Simulation summary

We ran HISS on a substitutional silicon impurity at the indium site (site 1 of 2) in CuZn3InS5 (space group P1) (1/4 substitution) (remark: doubtful: the cell isn't fully relaxed) and found that its theoretical maximum gap around the Fermi energy is 1.574 eV, its theoretical energy separation between the highest filled and lowest empty states is 1.086 eV, its total spin moment ms of the cell is 1 μB and its highest spin magnetic moment among all atomic sites is 0.257 μB. We ran r2SCAN+D3(BJ) on Mo3S2Se4 (space group Cm) (remark: doubtful) and found that its conduction-band effective mass is 0.64 m_e.